At the DFT (LDA) level, ErPdSb [F-43m] shows a shear modulus (isotropic average) of 53.7 GPa, an aggregate Young's modulus of 139 GPa, a Poisson's ratio (polycrystalline average) of 0.293, an elastic stiffness c11 of 177 GPa, an elastic stiffness c12 of 79.5 GPa and an elastic stiffness c13 of 79.5 GPa. Experiment gives ErPdSb (F-43m) a Young's modulus of 123 GPa (half-Heusler, polycrystal, spark plasma sintered, PEM).